reaction SiH3N(CH3)2* → N(CH3)2* + SiH3* on Si-terminated IrSi(011) (axes b < a < c) precovered with 5.1 F per nm², cell cross-section 1.57 nm^2
functional: rev-vdW-DF2
remark: this method missed its lab check on clean surfaces' barriers; the surface itself rearranges; any barrier to entering the layer is left out; only an estimate, as no saddle converged
energy of the transition state relative to the gas-phase reactant: -0.29 eV

the reaction AlF3* → AlF2* + F* on Al-terminated Al3Ta(110) precovered with 8.6 C per nm², 1.4 nm² cell
functional: rev-vdW-DF2
remark: this method missed its lab check on clean surfaces' barriers; the layer has a lower arrangement that the search missed; the surface itself rearranges; counts from the reactant's rearranged layer; the top may be too high, as its layer is in a higher form than the reactant's; may include a further rebuilding of the surface; any barrier to entering the layer is left out
energy of the transition state relative to the gas-phase reactant: -2.42 eV

the reaction CH3CH(CH3)OH* → CH3CH(CH3)O* + H* on Mo(110) precovered with 2.3 (EtCp) per nm², 1.75 nm² cell
functional: optB88-vdW//rev-vdW-DF2
remark: the same calculation in rev-vdW-DF2 missed its lab check on clean surfaces' barriers; any barrier to entering the layer is left out
energy of the transition state relative to the gas-phase reactant: -0.44 eV

CH3CH(CH3)OH* dissociation to CH3CH(CH2)OH* + H* on CH2CHCH2/Rh(111) with 3.0 CH2CHCH2 species/nm², cell cross-section 1.01 nm^2
functional: optB88-vdW//rev-vdW-DF2
remark: the same calculation in rev-vdW-DF2 missed its lab check on clean surfaces' barriers; any barrier to entering the layer is left out
energy of the transition state relative to the gas-phase reactant: 0.19 eV

the reaction Al(iPr-amd)Cl2* → Al(iPr-amd)Cl* + Cl* on Al/Cu-terminated θ-CuAl2(101), iPr-amd: N,N'-diisopropylacetamidinate
functional: RPBE//rev-vdW-DF2
energy of the transition state relative to the gas-phase reactant: 0.87 eV

surface reaction SiH3Cl_ads → SiH2Cl_ads + H_ads on Ti5Si3(0001), Si/Ti termination
functional: RPBE//rev-vdW-DF2
remark: the saddle has no imaginary mode on a rigid slab; the program warned about an electronic state; the barrier may be too low, as DFT didn't follow the whole path; it probably has a faster way to split
energy of the transition state relative to the gas-phase reactant: -1.34 eV

the reaction HCOOH* → HCO* + OH* on Ir(111) precovered with 1.2 (EtCp) per nm², 1.61 nm² cell
functional: RPBE//rev-vdW-DF2
remark: any barrier to entering the layer is left out
energy of the transition state relative to the gas-phase reactant: 0.71 eV

the reaction SiH2I2* → SiHI2* + H* on Si/Ti-terminated C54-TiSi2(131) (axes a < b < c)
functional: r²SCAN+rVV10//rev-vdW-DF2
remark: the same calculation in rev-vdW-DF2 missed its lab check; it probably has a faster way to split
energy of the transition state relative to the gas-phase reactant: -1.88 eV

reaction Ru(PhEt)(chd)* → Ru(cyclo[CH2CHCHCHCHCH])(PhEt)* + H* on Ru(10-15) precovered with 11.8 H per nm², 1.69 nm² cell, PhEt: ethylbenzene, chd: 1,3-cyclohexadiene
functional: optB88-vdW//rev-vdW-DF2
remark: the same calculation in rev-vdW-DF2 missed its lab check on clean surfaces' barriers; the barrier may be too low, as DFT didn't follow the whole path; any barrier to entering the layer is left out
energy of the transition state relative to the gas-phase reactant: -3.03 eV

SiHCl2–Cl bond-breaking step SiHCl3* → SiHCl2* + Cl* on Si-terminated NbSi2(10-12) with 3.9 CH3O nm⁻² preadsorbed, cell cross-section 1.53 nm^2
functional: optB88-vdW//rev-vdW-DF2
remark: the same calculation in rev-vdW-DF2 missed its lab check on clean surfaces' barriers; the path may rise further; only an estimate, as no saddle converged
energy of the transition state relative to the gas-phase reactant: -0.25 eV

reaction Al(C2H5)2(Cp)* → Al(C2H5)(Cp)* + C2H5* on Al/Cu-terminated η2-CuAl(001) (axes b < c < a)
functional: optB88-vdW//rev-vdW-DF2
remark: the same calculation in rev-vdW-DF2 missed its lab check
energy of the transition state relative to the gas-phase reactant: -1.50 eV

reaction Ni(tmeda)Cl2* → Ni(CH3N(CH2)CH2CH2N(CH3)CH3)Cl2* + H* on Al/Ni-terminated NiAl(110) precovered with 5.5 C2H5 per nm², 1.64 nm² cell, tmeda: tetramethylethylenediamine
functional: RPBE//rev-vdW-DF2
remark: the layer has a lower arrangement that the search missed; the search may have missed a lower arrangement of the layer; the barrier may be too low, as DFT didn't follow the whole path; may be bound too weakly, as this method favours another spin
energy of the transition state relative to the gas-phase reactant: 3.33 eV
energy of the transition state less that on the clean surface, both relative to the gas: 1.72 eV

Cl transfer to the surface (MoCl5* → MoCl4* + Cl*) on the Si-terminated Mo3Si(110) slab with a preadsorbed H layer of 14.8 atoms nm⁻², cell cross-section 1.35 nm^2
functional: r²SCAN+rVV10//rev-vdW-DF2
remark: the same calculation in rev-vdW-DF2 missed its lab check on clean surfaces' barriers; the layer rearranges into a higher form than its reference, and a lower one may exist; a lower path, on which other bonds change too, may exist; any barrier to entering the layer is left out
energy of the transition state relative to the gas-phase reactant: -3.36 eV

dissociation of adsorbed IrF6 into adsorbed IrF5 and F on CH3CH(CH2)CH3-precovered Al/Ir-terminated IrAl(110) (2.9 CH3CH(CH2)CH3/nm²), cell cross-section 1.02 nm^2
functional: RPBE//rev-vdW-DF2
remark: any barrier to entering the layer is left out
energy of the transition state relative to the gas-phase reactant: -2.98 eV

SiHCl3* dissociation to SiCl3* + H* on the (112) face of Si-terminated tetragonal MoSi2 carrying 4.0 N(CH3)2 per nm², cell cross-section 1.24 nm^2
functional: RPBE//rev-vdW-DF2
remark: the barrier may be too low, as DFT didn't follow the whole path
energy of the transition state relative to the gas-phase reactant: 1.65 eV

reaction Ni(CH2CHCH2)2* → Ni(CH2CHCH2)* + CH2CHCH2* on Ni-terminated δ-Ni2Si(100) (axes b < a < c) precovered with 2.9 N(CH3)2 per nm², cell cross-section 1.05 nm^2
functional: RPBE//rev-vdW-DF2
remark: the layer rearranges into a higher form than its reference, and a lower one may exist; DFT didn't follow the whole path
energy of the transition state relative to the gas-phase reactant: 1.07 eV

the reaction HCl* → Cl* + H* on Ru/Si-terminated CsCl-type RuSi(110) precovered with 8.2 Cl per nm², 0.97 nm² cell
functional: RPBE//rev-vdW-DF2
remark: the layer has a lower arrangement that the search missed; the surface itself rearranges; the layer rearranges into a higher form than its reference, and a lower one may exist; the search may have missed a lower arrangement of the layer
energy of the transition state relative to the gas-phase reactant: 1.17 eV

SiH4* → SiH3* + H* step on NiSi(111) with Ni/Si termination and a dmap precoverage of 1.9 nm⁻², 1.54 nm² cell, dmap: 1-dimethylamino-2-propoxide
functional: r²SCAN+rVV10//rev-vdW-DF2
remark: the same calculation in rev-vdW-DF2 missed its lab check on clean surfaces' barriers; the layer has a lower arrangement that the search missed
energy of the transition state relative to the gas-phase reactant: -0.07 eV

the reaction Al(C2H5)2(EtCp)* → Al(C2H5)(EtCp)* + C2H5* on Al/Ru-terminated RuAl(110)
functional: r²SCAN+rVV10//rev-vdW-DF2
remark: the same calculation in rev-vdW-DF2 missed its lab check; the slab's lower magnetic state isn't used
energy of the transition state relative to the gas-phase reactant: -3.49 eV

the reaction Si2Cl6* → 2 SiCl3* on Si-terminated TaSi2(10-12) precovered with 15.7 F per nm², 1.53 nm² cell
functional: RPBE//rev-vdW-DF2
remark: the layer has a lower arrangement that the search missed; the barrier may be far too high, as the path may not begin at the reactant's lowest pose; the surface itself rearranges; counts from the reactant's rearranged layer; the top may be too high, as its layer is in a higher form than the reactant's; the search may have missed a lower arrangement of the layer; may include a further rebuilding of the surface; further bonds break past the saddle
energy of the transition state relative to the gas-phase reactant: 5.62 eV
energy of the transition state less that on the clean surface, both relative to the gas: 3.96 eV

SiH3N(CH3)2(a) → N(CH3)2(a) + SiH3(a) on Si-terminated CoSi2(111) with 3.6 adsorbed CO per nm², cell cross-section 1.12 nm^2
functional: rev-vdW-DF2
remark: this method missed its lab check on clean surfaces' barriers; a lower path may have been missed; any barrier to entering the layer is left out
energy of the transition state relative to the gas-phase reactant: -0.29 eV

the reaction SiF2I2* → SiFI2* + F* on Si-terminated HfSi(210) (axes b < c < a)
functional: optB88-vdW//rev-vdW-DF2
remark: the same calculation in rev-vdW-DF2 missed its lab check; it probably has a faster way to split
energy of the transition state relative to the gas-phase reactant: -1.35 eV

reaction ScCp3* → ScCp2* + (Cp)* on Al/Sc-terminated Al3Sc(111) precovered with 2.5 (Cp) per nm², cell cross-section 2.03 nm^2
functional: rev-vdW-DF2
remark: this method missed its lab check on clean surfaces' barriers; any barrier to entering the layer is left out; only an estimate, as no saddle converged
energy of the transition state relative to the gas-phase reactant: -0.17 eV

reaction Co(acac)3* → Co(CH3C(O)CHC(CH2)O)(acac)2* + H* on Co/Si-terminated CoSi(100) precovered with 2.6 CH3 per nm², 1.56 nm² cell, acac: acetylacetonate
functional: optB88-vdW//rev-vdW-DF2
remark: the same calculation in rev-vdW-DF2 missed its lab check on clean surfaces' barriers; any barrier to entering the layer is left out
energy of the transition state relative to the gas-phase reactant: -1.32 eV